DFT results

HfZrTi2As2 (space group Cmcm) | DFT-PBEsol | volume: 17.0 Å³/atom
YAu3B2 (space group P6/mmm) | SevenNet-0 (machine-learned potential) | lowest optical phonon at the zone centre (negative if imaginary): -38.40 cm⁻¹
MnRu3Ge4 (space group R3) | PET-OMat-S (machine-learned potential) | shear modulus (Hill average): 66.80 GPa | Young's modulus (Hill average): 174.1 GPa | elastic constant C11: 261.0 GPa | elastic constant C12: 107.0 GPa | elastic constant C13: 86.43 GPa | elastic constant C33: 246.7 GPa
Sn2S2SeTe (space group Cm) | DFT-HSE06 | calculated band gap: 0.45 eV
In3BNAs3 (space group R3m) | DFT-r2SCAN | calculated band gap: 0.00 eV
Ba2AlBiO6 (space group Fm-3m) | DFT-HSE06 | lattice constant a: 8.100 Å | density: 7.582 g/cm³ | mean distance to the nearest neighbour: 2.151 Å
KTlHg2Sb2 (space group P-3m1) | DFT-HSE06 | formation energy: -0.21 eV/atom
C6H18SSi2 (space group C2/c), at 2 gigapascals | DSH | calculated band gap: 8.25 eV